Computed values

Task: estimate the r2SCAN+D3(BJ) result for PtNO2F6 (No. 65).
Answer: lattice constant b 6.885 Å, lattice constant c 5.547 Å, density 4.636 g/cm³, mean distance to the nearest neighbour 1.660 Å, shortest distance from F to its first shell of neighbours 1.884 Å and longest distance from F to its first shell of neighbours 1.902 Å

Q: What does PBEsol give for ordered In0.5Ga0.5S (No. 31) (remark: doubtful)?
A: The lattice constant b is 4.466 Å.

Q: What does r2SCAN+D3(BJ) give for C2ClNO (No. 2) (at 1.5 gigapascals)?
A: The lattice constant b is 6.437 Å, the lattice constant c is 6.634 Å, the density is 1.950 g/cm³, the mean distance to the nearest neighbour is 1.283 Å, the shortest distance from Cl to its first shell of neighbours is 1.727 Å and the longest distance from Cl to its first shell of neighbours is 1.727 Å.

Q: What does PBEsol give for LaYIr2Al (No. 5)?
A: The lattice constant b is 8.650 Å, the lattice constant c is 4.122 Å, the density is 10.28 g/cm³, the mean distance to the nearest neighbour is 2.727 Å and the mean distance from Y to its 15 nearest neighbours is 3.305 Å.

Task: estimate the PBEsol result for ZnV2O6 (zinc metavanadate) (No. 5).
Answer: lattice constant b 3.606 Å, lattice constant c 6.735 Å, density 3.654 g/cm³, mean distance to the nearest neighbour 1.733 Å, β of the conventional cell 95.35 ° and shortest distance from Zn to its first shell of neighbours 1.909 Å

Q: What does PBEsol give for SO2 (Ama2) (remark: doubtful)?
A: The lattice constant b is 7.767 Å and the lattice constant c is 4.653 Å.

Q: What does r²SCAN give for BaGa2Al4 (No. 65)?
A: The lattice constant b is 14.94 Å, the density is 4.332 g/cm³ and the mean distance to the nearest neighbour is 2.757 Å.

Q: What does r²SCAN give for Sr2HgO2Cl2 (No. 12) (-0.5% (001) biaxial strain)?
A: The lattice constant b is 3.954 Å, the lattice constant c is 7.715 Å, the density is 5.166 g/cm³ and the mean distance to the nearest neighbour is 2.436 Å.

Q: What does PBEsol give for Y2AgAuTe (No. 38)?
A: The lattice constant b is 4.544 Å, the density is 7.918 g/cm³, the mean distance to the nearest neighbour is 2.938 Å, the mean distance from Ag to its 3 nearest neighbours is 2.618 Å and the mean distance from Au to its 3 nearest neighbours is 2.618 Å.

Task: estimate the r²SCAN result for La2AuNi2 (No. 71) (remark: doubtful: two programs disagree under PBEsol).
Answer: lattice constant b 5.727 Å

Task: estimate the PBEsol result for CaMg3H4P4 (No. 3) (remark: doubtful).
Answer: lattice constant b 4.685 Å

Q: What does HSE06 give for CsAlSe3 (No. 9) (+1.6% (001) biaxial strain)?
A: The lattice constant b is 13.56 Å, the density is 3.677 g/cm³ and the mean distance to the nearest neighbour is 2.646 Å.

Q: What does r²SCAN give for Ca2V2O7 (calcium pyrovanadate) (No. 12) (remark: doubtful: two programs disagree under PBEsol)?
A: The lattice constant b is 9.284 Å.

Task: estimate the r²SCAN result for TlMgCuS2 (No. 13) (at 1.5 gigapascals).
Answer: lattice constant b 5.588 Å, lattice constant c 6.052 Å, density 5.352 g/cm³, mean distance to the nearest neighbour 2.435 Å and mean distance from the Tl site to its 6 nearest neighbours 3.383 Å

Q: What does r²SCAN give for GaSe2 (No. 1) (remark: doubtful)?
A: The lattice constant b is 6.211 Å.

Task: estimate the r²SCAN result for K2SeSO8 (P1) (remark: doubtful: two programs disagree under PBEsol).
Answer: lattice constant b 5.769 Å

Task: estimate the r²SCAN result for V2O5 (vanadium pentoxide) (No. 2) (at 3 gigapascals).
Answer: lattice constant b 6.027 Å, lattice constant c 7.063 Å, density 3.599 g/cm³, mean distance to the nearest neighbour 1.685 Å, shortest distance from O to its first shell of neighbours 1.579 Å and longest distance from O to its first shell of neighbours 2.019 Å
In the lab, V2O5 (shcherbinaite, Pmmn) at ambient pressure shows a density of 3.36 g/cm³ (synthetic).

Q: What does r²SCAN give for PbSi4C (Imm2) (-1.2% uniaxial strain along [010])?
A: The lattice constant b is 3.842 Å, the density is 4.792 g/cm³, the mean distance to the nearest neighbour is 2.203 Å and the mean transverse strain is 0.339 %.

Task: estimate the HSE06 result for KAuO2 (potassium aurate) (No. 12) (remark: doubtful: two programs disagree under PBEsol).
Answer: lattice constant b 3.051 Å

Task: estimate the HSE06+D3 result for HOF (No. 19).
Answer: lattice constant b 4.798 Å, density 1.981 g/cm³, mean distance to the nearest neighbour 1.134 Å, shortest distance from O to its first shell of neighbours 0.992 Å and longest distance from O to its first shell of neighbours 0.992 Å

Q: What does r²SCAN give for Ti2Ag3 (C2/m) (remark: doubtful: two programs disagree under PBEsol)?
A: The lattice constant b is 4.061 Å and the lattice constant c is 6.434 Å.

Task: estimate the PBEsol result for Ag2POF5 (No. 44).
Answer: lattice constant b 7.696 Å, density 4.110 g/cm³ and mean distance to the nearest neighbour 1.755 Å

Q: What does r²SCAN give for Mg4PdAu3Al2 (No. 5) (remark: doubtful: the k-mesh, or the interpolation on it, may be too coarse)?
A: The lattice constant b is 5.499 Å and the lattice constant c is 8.468 Å.

Task: estimate the PBEsol result for InGaSTe (No. 31) (remark: doubtful).
Answer: lattice constant b 4.835 Å